Computed values

amorphous HfO2 with 6.7 OH groups/nm², surface O atom (bonded to H and Hf, and to Ta of the adsorbate; donating an H bond to O; 1.5 Å below the adsorbate-free surface's top heavy atom) beside intact adsorbed TaF5, 0.84 nm⁻² coverage | HSE06 ΔSCF on r2SCAN+rVV10 geometries (remark: its lab check passed, but had no case like this; one small patch, and a learned potential made the glass) | O 1s binding energy (referenced to the vacuum level of the adsorbate-free surface, calibrated to one measured line): 536.29 eV | oxygen 1s core-electron binding energy shift (ΔCEBE) from the same level in the substrate: 1.94 eV